DFT results

compound & symmetry & system & method & remark & result & expt. \\
\hline
cubic GaSi & #216 & - & SevenNet-0 (machine-learned potential) & - & average volume per atom 22.4 Å³/atom & - \\
rhombohedral Al$_2$AsP & #160 & - & r²SCAN & doubtful: it includes the strain energy of another functional's geometry & E$_f$ -0.69 eV/atom & - \\
orthorhombic NbO$_4$Ta & #47 & under uniaxial strain of +2.4% in the [010] direction, other dimensions fixed & r²SCAN & - & theoretical band gap 0.00 eV & - \\
hexagonal CdSe & #186 & in the CdS lattice & HSE06@PBE & - & theoretical band gap 1.80 eV & unstrained CdSe (hexagonal, P63mc): band gap 1.74 eV \\